Computed values

Calculations on orthorhombic SrAg2SnS4 (space group #23) (-1.6% [010] uniaxial strain) with DFT (r2SCAN) yield an E(ε) − E(0) of 0.569 meV/atom and a σ (uniaxial, tension positive) of -0.445 GPa.